crystal	symmetry	system	functional	remark	defect formation energy [eV]
V5Se8	C2/m, monoclinic	neutral Se on the vanadium site (site 2 of 3), Se-rich case, periodic cell with 26 atoms	DFT-PBEsol	doubtful	1.5
Zn2SSe	P1	neutral Se-on-S antisite (site 2 of 3), 36-atom cell, from the pure elements	PBEsol+D3	doubtful: it includes the strain energy of another functional's geometry	0.5
NaSr2RuO6	P21/c, monoclinic	neutral vacant Ru site, 40-atom host supercell, chemical potentials taken from the elemental phases	hybrid DFT (HSE06)	doubtful: it includes the strain energy of another functional's geometry	11.9
LiLuPdGe	F-43m, cubic	neutral Li on the Ge site, 32-atom host supercell, chemical potentials taken from the elemental phases	SOGGA	-	2.5